Simulation summary

| Crystal | Symmetry | System | Method | Remark | Interstitial sodium binding energy [eV] |
|---|---|---|---|---|---|
| YTa3N6 | P21/m | Na interstitial | r2SCAN meta-GGA | may include the filling of a band, with the framework broken | -2.79 |